Computed values

DFT (r2SCAN) gives an O atom (bonded to 2 In and 2 Zn at 2.00 to 2.15 Å) in amorphous In-Ga-Zn oxide (In:Ga:Zn = 5:1:6) (defect-free, quenched sample 4) (remark: such values missed their lab check; a learned potential made the glass) a nuclear quadrupole coupling constant C_Q of ¹⁷O of -2.20 MHz and an asymmetry η_Q of the quadrupole coupling tensor of 0.70. DFT (r2SCAN) predicts that the Cl–H complex (Cl_O–H_i) in sapphire (Al2O3) (charge +2, C1 symmetry, atom: the defect's H, with 1 O as neighbours) has a H···A distance (A = nearest acceptor faced by O–H, here O) of 1.73 Å, a donor–acceptor distance d(O···O) for the closest acceptor faced by O–H of 2.71 Å and an O–H···O bond angle for the closest acceptor that O–H points towards of 170 degrees. optB88-vdW//rev-vdW-DF2 gives the dissociation of adsorbed CH2C(CH2)CH2O into adsorbed trimethylenemethane and O on Ru(0001) (tmm: trimethylenemethane) (remark: not checked against measurements) a reaction energy relative to isolated adsorbed species, without coadsorbate interactions of -1.32 eV. B3LYP-D4/C-PCM gives the intermediate minimum along the reaction coordinate for Al–O scission by H2SO4 in the water-solvated Al2O3 model cluster Al(OH)2(H2O)-OAl(OH)2(H2O) (3 further explicit waters, etchant at 1 mol/L, its parts already together, a path on which the metal first binds the new group; at this point: with the bond whole and a new group other than water on the metal) an aluminum–oxygen separation along the bond to the leaving group of 1.866 Å. RPBE//PBE0-D3(BJ) predicts that the gas-phase reaction vtms → Si(CH3)3 + CH2CH (vtms: vinyltrimethylsilane, SiC5H12) (remark: not checked against measurements) has a molar reaction enthalpy at 298 K of 360.7 kJ mol⁻¹. HSE06 ΔSCF on r2SCAN geometries gives an O atom (neighbours Zn at 1.99 Å (which has 3 O), In at 2.15 Å (6 O), In at 2.17 Å (6 O); 2.88 Å from the defect) at interstitial H (charge -1; as H on metal; nearest metals Zn at 1.6 Å, In at 1.8 Å, In at 3.0 Å, Ga at 3.2 Å and In at 3.2 Å) in a-InGaZnO (In:Ga:Zn = 4:1:1) (remark: not checked against measurements; a learned potential made the glass; usually not the lowest form at this charge; without the cell's charged background, about 0.2 eV higher per unit of positive charge) a ΔBE(O 1s) relative to the O mean in the defect-free film of -0.66 eV. rev-vdW-DF2//r2SCAN+rVV10 predicts that the etch step *HfF + HF(g) → *HfF-F + H (on 1 O) (HF splitting its H-F bond; once the site has reacted with 1 HF) on adsorbate-free amorphous HfO2 (1.19 nm² cell) (remark: not checked against measurements; one patch of a glass that a learned potential made) has an adsorption energy of the reactant in the initial state, negative when bound of -0.49 eV and an E(product) − E(separated reactants) of -0.30 eV. DFT-PBEsol predicts that the band of the rock of CH3 bonded to O (16 modes per cell) on SiO2(101) (α-cristobalite, 4.9 OCH3/nm²) (1.6 nm² cell) (remark: not checked against measurements; rough, from few k-points) has a per-cell infrared absorption intensity summed over x and y in the surface plane of 380 km/mol. r2SCAN-D4//ωB97X-D3(BJ) predicts that the gas-phase dissociative ionization e⁻ + CF → C⁺ + F + 2 e⁻ (remark: not checked against measurements) has a thermodynamic threshold energy at 0 K of 17.41 eV. ωB97M-V//ωB97X-D3(BJ) gives gaseous CH3CCH2 (remark: not checked against measurements) an IE_ad of 7.34 eV. r2SCAN + dilute-defect thermodynamics with r2SCAN vibrations predicts that a Hf vacancy in Al-Hf compound Al3Hf [I4/mmm] (D022 structure) (remark: this method missed its lab check on diffusion in compounds) has a log10 of the equilibrium defect concentration per lattice site at 400 °C in the stoichiometric crystal of -15.5, a base-10 logarithm of the equilibrium number of defects per lattice site at 400 °C in off-stoichiometric material with 0.2 at.% excess aluminum of -5.7 and a base-10 logarithm of the equilibrium number of defects per lattice site at 400 °C in off-stoichiometric material with 0.2 at.% excess hafnium of -19.5. DFT (r2SCAN) predicts that Al at the coincidence interface of Cu(111) with cubic (3C) SiC(111) terminated by Si (substituting for Cu 1.0 Å from the interface plane, one solute atom per 0.72 nm², matched at 13:9 surface cells, rotated by 13.9°, SiC strained by -1.4% and -1.4%) (remark: not checked against measurements; an idealized interface, with no sites tried inside the SiC) has a ΔE_seg (bulk Cu substitutional reference, negative = exothermic segregation) of 0.16 eV. HSE06 on r2SCAN geometries predicts that an In atom (bonded to 6 O; 3.72 Å from the defect) at interstitial H (charge -1; as H on metal; nearest metals Zn at 1.7 Å, Ga at 1.9 Å, Ga at 2.5 Å, Ga at 2.8 Å and Zn at 3.1 Å) in amorphous In-Ga-Zn oxide (In:Ga:Zn = 1:2:1) (remark: such values missed their lab check, which had only other elements; a learned potential made the glass; usually not the lowest form at this charge; includes a lasting rearrangement of the glass) has a nuclear quadrupole interaction constant C_Q(¹¹⁵In) of 307 MHz. CCSD(T)//ωB97X-D3(BJ) predicts that dissociative electron attachment to gas-phase InFI yielding I⁻ and InF (remark: not checked against measurements) has a thermodynamic threshold energy at 0 K of -2.32 eV. r2SCAN+rVV10 gives SiH4 adsorbed on TiN(111), with a full layer of O in the places of the next N (coverage 1.08 per nm², intact) (remark: not checked against measurements; an idealized termination) an adsorption energy (negative if bound) of -0.21 eV. transition-state theory on optB88-vdW//r2SCAN+rVV10 predicts that the reaction O-H* + MoO2Cl2 → O-MoO2Cl* + HCl at a full inhibitor layer of ethanol (bound by EtOH + OH* → C2H5O* + H2O; 3.4 per nm²), less one molecule per cell, on amorphous WO3 surface bearing 4.1 OH groups per square nanometer, a model of the native oxide on W metal (1.46 nm² cell, gas at 10 Pa) (remark: not checked against measurements; from a constrained structure, not a true saddle; one patch of a glass that a learned potential made; with estimated vibrations) has an Arrhenius parameter E_a for the rate constant from the adsorbed state at 400 °C of 0.66 eV, a log10(k/s⁻¹) from the adsorbed state at 400 °C of 8.3, a base-10 logarithm of the reverse rate coefficient in s⁻¹ at 400 °C of 9.3 and a decadic logarithm of the reaction probability per incident molecule at 400 °C of -4.1.